ordered TaNiGe0.25Si0.75 [Pm, No. 6]
functional: r2SCAN, quasi-harmonic to first order
average linear CTE at 300 K (r2SCAN): 7.4 ×10⁻⁶ K⁻¹
average linear thermal expansion coefficient from 300 to 1000 K calculated with r2SCAN: 8.1 ×10⁻⁶ K⁻¹
thermodynamic Gruneisen parameter γth at T = 300 K from the r2SCAN meta-GGA: 1.82
thermal pressure coefficient αK_T at 300 K calculated with r²SCAN: 5.08 MPa/K